| crystal | symmetry | system | theory | remark | result | measured |
|---|---|---|---|---|---|---|
| Mg2Cd2ZnTe5 (magnesium cadmium zinc telluride) | I-4m2 | - | MVS | - | CBM effective mass 0.21 m₀ | - |
| Al2S3 | C2/m | - | r²SCAN+D3(BJ) | - | unit cell dimension a 13.34 Å; unit cell dimension b 3.679 Å; lattice constant c 9.189 Å; crystallographic density Dx 2.237 g/cm3; nearest-neighbor distance averaged over all atoms 2.216 Å; ∠(a, c) of the conventional cell 98.50 ° | Al2S3 (wurtzite): density = 2550 kg/m³, or 2.55 g/cm³ |
| AsVO4 | I41/amd | - | rSCAN | doubtful: it includes the strain energy of another functional's geometry | formation energy -1.76 eV/atom | - |
| YAuZnAl2 | I4mm | - | MACE-MPA-0 (machine-learned potential) | without LO-TO splitting | maximum zone-center phonon frequency (no LO-TO splitting) 274 cm⁻¹ | - |
| Ti2NbAlC2 (titanium niobium aluminum carbide) | P3m1 | - | MACE-MPA-0 (machine-learned potential) | - | elastic stiffness constant C44 104.3 GPa; ν (Hill average) 0.226; polycrystalline longitudinal sound velocity 7.808 km/s; transverse acoustic velocity vT in polycrystalline form 4.644 km/s; Debye temperature from elastic wave velocities 650.6 K | - |
| Cs2KOI | P4/mmm | - | sX-LDA | - | theoretical band gap 1.13 eV | - |
| InAl3N3P | P3m1 | - | vdW-DF3-opt1 | - | mean atomic volume 14.0 Å^3/atom | - |
| CsNa2P (cesium sodium phosphide) | R3m | - | MS-B86bl | - | formation energy -0.27 eV/atom | - |
| HgZn4STe4 | R3m | uniaxial ε_[1-100] = +1%, ε⊥ = 0 | DFT (PBEsol) | - | frequency of the lowest Γ-point optical mode (negative values denote imaginary frequencies) 20.08 cm⁻¹ | - |
| intermetallic NbNiCu2 | P4mm | - | DFT-LDA | - | formation energy -0.03 eV/atom | - |
| β-HgS | - | uniaxial strain ∥ [001]: +0.5% | SCAN | - | E(ε) − E(0) 0.010 meV/atom; uniaxial stress (+ tensile, − compressive) 0.101 GPa | - |
| Ge2HfO4 | P4_2/mbc | - | HSE06 hybrid DFT | - | theoretical Eg^dir 2.849 eV | - |